orthorhombic CaSO4(010) grown on scheelite-type ZrGeO4(001) | r2SCAN+rVV10 with HSE06 band edges | valence band offset of CaSO4 with respect to ZrGeO4: -0.167 eV | conduction band offset of CaSO4 with respect to ZrGeO4: 2.23 eV
monoclinic BaTi2O5(10-1) with an α-Al(110) overlayer | r2SCAN+rVV10 with HSE06 band edges (remark: this method failed a lab check: a barrier's change between two metals on one substrate) | barrier height Φ_Bn: 0.243 eV | barrier height Φ_Bp: 3.33 eV
HgTh6Te5 (No. 123), spin-paired calculation | r2SCAN+rVV10 | ρ_calc: 10.92 g/cm³ | cohesive energy (E_coh): 5.38 eV atom⁻¹ | DOS at E_F: 0.51 per eV per atom
SrGeO3/PbSn0.25Ti0.75O3 on SrTiO3(001) | a dielectric-dependent hybrid + spin-orbit coupling | valence band offset of SrGeO3 with respect to PbSn0.25Ti0.75O3: -0.934 eV | calculated E_g(SrGeO3): 2.21 eV | calculated E_g(PbSn0.25Ti0.75O3): 2.54 eV